rev-vdW-DF2//r2SCAN+rVV10 run on amorphous HfO2 with 6.7 OH per nm², octylphosphonic acid adsorbed, 2.39 nm² cell (remark: not checked against measurements; one patch of a glass that a learned potential made) finished: non-dissociative adsorption energy (negative if bound) = -2.06 eV
transition-state theory on optB88-vdW//r2SCAN+rVV10 run on clean W(110), reaction [C4H10O3Si]H* + HfCp(NMe2)3 → [C4H10O3Si]Hf(C5H5)(NMe2)2* + HNMe2 (HfCp(NMe2)3 = (cyclopentadienyl)tris(dimethylamido)hafnium) at a full inhibitor layer of butyltrihydroxysilane (bound by Si(nBu)(OH)3 → SiC4H11O3* + ½ H2; 5.4 per nm²), less one molecule per cell,, 1.48 nm² supercell, gas pressure 10 Pa (remark: not checked against measurements; an unconfirmed saddle; the reference layer relaxed to a lower form; with estimated vibrations) finished: k_B T² d ln k/dT for the reaction from the adsorbed state at 250 °C = 1.32 eV, log10[k(250 °C)/s⁻¹] for the adsorbed precursor state reacting = -4.5, base-10 logarithm of the reactive sticking coefficient, 250 °C = -15.3
transition-state theory on optB88-vdW//r2SCAN+rVV10 run on pristine (100) surface of TiN, reaction Mo(CO)6 → Mo(CO)5* + CO* at a full inhibitor layer of octylphosphonic acid (bound by OctPO3H2 → PC8H18O3* + ½ H2; 5.0 per nm²), less one molecule per cell,, 1.78 nm² supercell, gas pressure 10 Pa (remark: not checked against measurements; a surface atom is drawn up, over an unknown barrier; from a constrained structure, not a true saddle; its electronic state is in doubt; with estimated vibrations) finished: log10[k(250 °C)/s⁻¹] for the adsorbed precursor state reacting = -55.9
transition-state theory on HSE06-D3(BJ)//r2SCAN+rVV10 run on OH-terminated amorphous SiO₂ (4.1 OH nm⁻²), reaction O-H* + HfCl4 → O-HfCl3* + HCl at a full inhibitor layer of benzoic acid (bound by PhCOOH + OH* → C7H5O2* + H2O; 3.4 per nm²), less one molecule per cell,, 1.45 nm² supercell, gas pressure 10 Pa (remark: not checked against measurements; one patch of a glass that a learned potential made; the slab has a lower form; with estimated vibrations) finished: log10(r_net / s⁻¹) per site at 150 °C, competing reactions neglected = -0.5, log10(r_net / s⁻¹) per site at 250 °C, competing reactions neglected = 2.0, log10(r_net / s⁻¹) per site at 350 °C, competing reactions neglected = 2.5